We ran PET-OMat-S (machine-learned potential) on RuNbO4 (Cmmm) (at 10 GPa) and found that its volume per atom is 11 A^3/atom.
When In2GaAlO6 (P-6m2) (+3.6% biaxial strain in the (0001) plane) is calculated with GW (G0W0 from PBE), the calculated minimum direct band gap is 3.336 eV.